{"compound": "fcc-Rh(111)/Cl/fcc-Rh(111) with an interfacial Cl areal density of 3.6 nm⁻²", "system": "lower layer first, close-packed directions parallel, aligned electrodes", "method": "DFT (r2SCAN)", "remark": "an idealized interface", "Bader charge of interlayer Cl, averaged over atoms [e]": -0.39, "minimum Cl-Rh distance [Å]": 2.31}
{"compound": "amorphous In-Ga-Zn oxide (In:Ga:Zn = 4:2:3)", "system": "Zn atom (bonded to 4 O at 1.89 to 2.13 Å), defect-free, quenched sample 3", "method": "LAK on r²SCAN geometries", "remark": "such values missed their lab check; a learned potential made the glass", "C_Q (e²qQ/h) of ⁶⁷Zn [MHz]": 32.2}
{"compound": "the reaction CH2NH2* → CH2* + NH2* on Ru(10-11)", "method": "optB88-vdW//rev-vdW-DF2", "remark": "the same calculation in rev-vdW-DF2 missed its lab check", "forward activation barrier from the adsorbed reactant [eV]": 1.09}
{"compound": "reaction Mo(PhEt)2* + O* → Mo(cyclo[C(CHCH3)CHCHCHCHCH])(PhEt)* + OH* on Mo(111)", "system": "PhEt: ethylbenzene", "method": "harmonic transition-state theory on rev-vdW-DF2", "remark": "this method missed its lab check on barriers", "log10 of the reverse reaction rate per site in s⁻¹ at unit coverages and 300 °C": -16.8}
{"compound": "hydroxylated m-HfO2(-111) with terminal and bridging OH coverages of 2.3 and 2.3 nm⁻²", "system": "C atom (in C12H14Hf; bonded to 3 H and C; 1.1 Å above the adsorbate-free surface's top heavy atom) of the adsorbed product of the step O-H* + O-Hf(MeCp)2(OMe)* → (O)2Hf(MeCp)2* + MeOH (earlier: Hf(MeCp)2Me(OMe) binds at O-H and loses Me as CH4), coverage 0.76 × 10¹⁴ cm⁻²", "method": "r²SCAN+rVV10", "remark": "the product may have lower forms", "shortest C–H bond length [Å]": 1.09, "maximum C–H bond length [Å]": 1.10, "C-C bond distance [Å]": 1.49}
{"compound": "zinc-blende indium monophosphide", "system": "N_P–V_P complex, charge +3, Cs symmetry, local vibrational mode: the 3rd highest of 3", "method": "RPBE at r²SCAN's lattice", "vibrational wavenumber in the harmonic approximation using a cell with 64 sites and a single k point [cm^-1]": 382}
{"compound": "amorphous Ga-Zn oxide (Ga:Zn = 1:1)", "system": "Zn atom (bonded to 4 O at 1.92 to 2.10 Å), defect-free, quenched sample 2", "method": "LAK on r²SCAN geometries", "remark": "such values missed their lab check; a learned potential made the glass", "C_Q (e²qQ/h) of ⁶⁷Zn [MHz]": 19.4}
{"compound": "AlMe3 adsorbed on chlorinated rutile TiO2(110), with 2.6 terminal Cl and 2.6 bridging Cl per nm²", "system": "molecular adsorbate, areal density 0.87 nm⁻²", "method": "rev-vdW-DF2//r²SCAN+rVV10", "remark": "not checked against measurements; depends on the slab's thickness; at best metastable, as a reacted form is lower in r2SCAN+rVV10", "ΔE_ads relative to ½ Al2(CH3)6(g) [eV]": -0.49}
{"compound": "[As(OH)3] in water", "system": "singlet, trigonal-pyramidal structure", "method": "ωB97M-V/SMD//B3LYP-D4 with no outer waters", "WBI_min(As–OH)": 0.78, "max. WBI(As–OH)": 0.80}
{"compound": "the gas-phase reaction CH3C(CH2)NCH2 → CH2CNCH2 + CH3", "method": "a collision-limit estimate on ωB97M-V//PBE0-D3(BJ) with Lindemann falloff", "remark": "not checked against measurements", "log10 of the upper limit to the rate constant in s⁻¹ at 300 °C in 100 Pa of N2": -14.3}
{"compound": "unsupported (110) nanosheet comprising 8 cationic layers of m-Hf0.5Zr0.5O2 (P21/c)", "system": "Hf/Zr alternating plane by plane, 1×2 in-plane cell, unpassivated", "method": "one-shot HSE06 on r²SCAN+rVV10 orbitals and geometries", "remark": "not checked against measurements", "γ_surf (mean of both faces) [J/m2]": 1.44, "total energy relative to the bulk m-phase (P21/c) [meV per cation]": 429.7, "bulk energy of the parent phase with respect to monoclinic P21/c bulk [meV per cation]": 0.1}
{"compound": "free-standing GeO2(001) (α-PbO2-type parent phase, Pbcn, No. 60, thickness of 5 cation layers)", "system": "indices based on a 4.3 × 5.3 × 4.8 Å unit cell, bare surfaces", "method": "PBEsol on r²SCAN+rVV10 geometries", "remark": "not checked against measurements", "γ_surf (mean of both faces) [J/m2]": 1.22, "energy relative to bulk rutile (P42/mnm) [meV per cation]": 446.4, "energy of the bulk counterpart above bulk rutile (P42/mnm) [meV per cation]": 98.0, "size of the vacuum-level shift from one face to the other [eV]": 0.00}
{"compound": "3C-carborundum", "space_group": "F-43m, cubic", "system": "Mo_C, defect charge +2, Mo relaxes away from the ideal site", "method": "DFT (r2SCAN)", "Mo off-site displacement Δr [Å]": 0.94}
{"compound": "H2O on an amorphous SiO2 surface with an Si-CH3 density of 4.1 nm⁻²", "system": "molecular adsorbate, areal density 0.69 nm⁻²", "method": "r²SCAN+rVV10", "remark": "one small patch, and a learned potential made the glass", "net Bader charge of the adsorbate [e]": -0.01, "adsorption-induced vacuum level shift [eV]": 0.16}
{"compound": "amorphous In-Ga-Zn oxide (In:Ga:Zn = 1:3:6)", "system": "O atom (bonded to 1 Ga and 2 Zn; 2.99 Å from the defect) at an O vacancy (charge 0; the missing O was bonded to 1 Ga and 3 Zn; nearest metals Ga at 1.6 Å, Zn at 1.6 Å, Zn at 1.9 Å, Zn at 2.5 Å and Zn at 3.3 Å)", "method": "DFT (r2SCAN)", "remark": "not checked against measurements; a learned potential made the glass; with the core hole its sign may differ", "O 1s binding energy shift in the initial-state approximation, relative to the O mean in the pristine film [eV]": -0.28, "ΔEB(O 1s, initial state) with respect to the same site in the defect-free cell [eV]": 0.03}
{"compound": "a Si dangling bond (backed by two N and one O) with As in place of the Si near the interface of SiO2 on Si3N4", "system": "0.7 Å into the amorphous Si3N4 from interface 2", "method": "hybrid DFT (HSE06)", "remark": "one site in one model; this method missed its lab check", "isotropic As-75 hyperfine coupling constant of the atom with the largest spin density, charge state -1 [MHz]": 61.7}
{"compound": "gas-phase dissociation Si(NMe2)(OEt) → Si(NMe2) + OEt", "method": "PBE0-D3(BJ)//ωB97X-D3(BJ)", "remark": "not checked against measurements; a structure keeps a stray imaginary mode", "D_0 [eV]": 4.31}
{"compound": "otherwise H-passivated Si(001)-2×1 surface", "system": "reaction CH3* + H* → CH4(g) (recombinative desorption) at neighbouring atoms of two dimers in one row (Si-CH3 and Ge-H), 2.36 nm² supercell", "method": "r²SCAN+rVV10", "remark": "this method missed its lab check on barriers; a state with two lone dangling bonds may have a lower, spin-polarized form", "forward activation energy [eV]": 2.76, "activation energy of the reverse reaction starting from the adsorbed products [eV]": 1.08}
{"compound": "amorphous SiC:H with a hydrogen content of 42 at.% (simulation cell Si40C44H60)", "system": "reaction Si-C + H2O → Si-OH + H-C of one molecule with one Si-C bond, at a representative 1.88 Å Si–C bond, with the attacked Si coordinated by 4 C, and the leaving C by 2 H and 2 Si at 107°, 108° and 111° to that bond", "method": "rev-vdW-DF2 on r²SCAN+rVV10 geometries", "remark": "not checked against measurements; the glass is a bond-switching model", "initial-state energy (molecule next to the bond) referenced to the free gas and the bare glass [eV]": -0.39}
{"compound": "amorphous In-Ga-Zn oxide (In:Ga:Zn = 1:1:2)", "system": "Ga atom (bonded to 4 O; 3.75 Å from the defect) at interstitial H (charge -1; as H on metal; nearest metals Zn at 1.7 Å, In at 1.9 Å, Zn at 3.2 Å, Ga at 3.3 Å and Ga at 3.3 Å)", "method": "DFT (r2SCAN)", "remark": "not checked against measurements; a learned potential made the glass; usually not the lowest form at this charge; without the cell's charged background, about 0.2 eV higher per unit of positive charge; with the core hole its sign may differ", "Ga 1s binding energy shift in the initial-state approximation, relative to the Ga mean in the pristine film [eV]": -0.17, "ΔEB(Ga 1s, initial state) with respect to the same site in the defect-free cell [eV]": -0.07}
{"compound": "gas-phase ion-pair formation e⁻ + SiF4(thf) → SiF3(thf)⁺ + F⁻ + e⁻", "system": "thf: tetrahydrofuran", "method": "B2GP-PLYP-D3(BJ)//ωB97X-D3(BJ)", "remark": "not checked against measurements", "thermochemical threshold at 0 K [eV]": 8.35}
{"compound": "ZrIrSn", "space_group": "P-62m", "system": "r2SCAN structure", "method": "r²SCAN + Boltzmann transport with a constant mean free path", "remark": "this method missed its lab check; so anisotropic that a polycrystal's value can lie far from the mean; numerically unsure, as it hardly conducts in one direction", "apparent carrier concentration from the magnitude of the mean Hall coefficient at 295 K [×10²² cm⁻³]": 0.107}
{"compound": "H loss from adsorbed CH2CCH to give CH2CC* and H* on β-Mo2N(001) with Mo/N termination", "method": "RPBE//rev-vdW-DF2", "remark": "not checked against measurements; the program warned about an electronic state", "ΔE_rxn (species adsorbed separately) [eV]": -0.13}
{"compound": "the reaction AlH2Cl* → AlHCl* + H* on Cu(111)", "method": "optB88-vdW//rev-vdW-DF2", "remark": "this method puts whole depositions too far uphill", "ΔE_rxn (species adsorbed separately) [eV]": -0.07}